DFT results

formula  case  theory  remark  bond length Si-O [Å]  bond length Si-N (to the adsorbate) [Å]
(101) face of alpha-cristobalite SiO2 carrying 4.9 hydroxyls per square nanometre as single silanols  surface Si atom (bonded to 3 O, and to N of the adsorbate; 1.4 Å below the adsorbate-free surface's top heavy atom) beside the adsorbed product of the step OH* + aniline → NHPh* + H2O, adsorbate coverage of 0.61 per nm²  r2SCAN+rVV10  the product may have lower forms  1.62  1.71